Computed values

Calculations on Sc3CoGa3Ge2 (space group P-62m) (+0.75% uniaxial strain along [1-100]) with r2SCAN yield a strain averaged over the two transverse directions of -0.165 %.

Calculations on C4Si (space group R3m, rhombohedral) (uniaxially strained by +2.4% along [0001]) with r2SCAN yield a strain averaged over the two transverse directions of -0.220 %.

With r2SCAN, we obtain for SrCa3Cu4 (space group P3m1, trigonal) (uniaxially strained by +1% along [1-100]) a strain averaged over the two transverse directions of -0.295 %.

Calculations on CV2 (space group P-3m1) (-1.2% uniaxial strain along [0001]) with r2SCAN yield a strain averaged over the two transverse directions of 0.214 %.

With HSE06, we obtain for Cs2GeCl5Br (space group I4mm, tetragonal) (uniaxially strained by +1.5% along [001]) a strain averaged over the two transverse directions of -0.399 %.

Calculations on Pd6NiBi (space group P4/mmm) (-1% uniaxial strain along [001]) with PBEsol yield a strain averaged over the two transverse directions of 0.442 %.

Calculations on stannite CCdTS (uniaxially strained by -1% along [110]) with HSE06 yield a strain averaged over the two transverse directions of 0.326 %.

With r2SCAN, we obtain for La2AsN (space group P4/mmm, tetragonal) (uniaxially strained by -1.2% along [110]) a strain averaged over the two transverse directions of 0.219 %.

Calculations on Cs2TlCl5 (space group I4mm, tetragonal) (uniaxially strained by +0.75% along [110]) with HSE06 yield a strain averaged over the two transverse directions of -0.270 %.

With r2SCAN, we obtain for HfCo2NiSi5 (space group P3m1, trigonal) (uniaxially strained by -0.8% along [0001]) a strain averaged over the two transverse directions of 0.262 %.

With HSE06, we obtain for PtHgF6 (space group R-3) (+0.8% uniaxial strain along [0001]) a strain averaged over the two transverse directions of -0.464 %.

With HSE06, we obtain for Zn7HgSe7Te (space group P3m1, trigonal) (uniaxially strained by -2% along [0001]) a strain averaged over the two transverse directions of 0.531 %.